aqueous [Mn(C3H4N2)2(H2O)4]²⁺, octahedral, sextet, ligand bound by 2 ring N, protonated at ring N ×2; ligand, in any protonation state: pyrazole
functional: ωB97M-V/SMD//B3LYP-D4 with 12 explicit outer waters
Σq_IAO(outer H2O): 0.44 e

[Mg(C$_2$H$_5$O$_7$P$_2$)(H$_2$O)$_4$]- in aqueous media, octahedral, singlet, ligand bound by 2 phosphoryl O, protonated at alcohol O and phosphoryl O; ligand, in any protonation state: 1-hydroxyethane-1,1-diphosphonate
functional: ωB97M-V/SMD//B3LYP-D4 with 12 explicit outer waters
Σq_IAO(outer H2O): -0.25 e

[Ir(C$_2$H$_3$N$_3$)(H$_2$O)$_5$]3+ (solvent: water), octahedral, singlet, ligand bound by 1 ring N, protonated at ring N; ligand, in any protonation state: 1,2,4-triazole
functional: ωB97M-V/SMD//B3LYP-D4 with 12 explicit outer waters
Σq_IAO(outer H2O): 0.87 e

aqueous [Bi(C2O4)2(H2O)4]⁻, dodecahedral, singlet, ligand bound by 4 carboxyl O; ligand, in any protonation state: oxalate
functional: ωB97M-V/SMD//B3LYP-D4 with 12 explicit outer waters
Σq_IAO(outer H2O): -0.05 e

aqueous species Ir(C$_2$H$_4$NO$_2$)(H$_2$O)$_4$²⁺, octahedral, singlet, ligand bound by 1 amine N and 1 carboxyl O; ligand, in any protonation state: glycinate
functional: ωB97M-V/SMD//B3LYP-D4 with 12 explicit outer waters
Σq_IAO(outer H2O): 0.64 e

[Sr(NH$_2$OH)(OH)(H$_2$O)$_6$]⁺ in aqueous solution, dodecahedral, singlet, ligand bound by 1 amine N, protonated at O on N; ligand, in any protonation state: hydroxylamine
functional: ωB97M-V/SMD//B3LYP-D4 with 12 explicit outer waters
Σq_IAO(outer H2O): 0.24 e

[Ce(C$_2$O$_4$)(H$_2$O)$_7$]⁺ in aqueous solution, capped square antiprismatic, doublet, ligand bound by 2 carboxyl O; ligand, in any protonation state: oxalate
functional: ωB97M-V/SMD//B3LYP-D4 with 12 explicit outer waters
Σq_IAO(outer H2O): 0.25 e